DFT results

| compound | system | theory | remark | binding energy (positive if bound) relative to 2 separate atoms of interstitial H 5.8 Å into the amorphous InGaZn4O7 (Fermi level at mid-gap of amorphous InGaZn4O7) [eV] |
|---|---|---|---|---|
| an O vacancy with added 2 H near the interface of amorphous HfO2 on amorphous InGaZn4O7 | 0.9 Å into the amorphous InGaZn4O7 from interface 2 | HSE06 | one site in one model; a nearby site is lower; a lower state of another sort isn't counted; a lower structure may be missing; the passivant doesn't stay bonded at the defect; binding against interstitial H probably comes from the glass's unlike sites, not an attraction; not checked against measurements | 0.83 |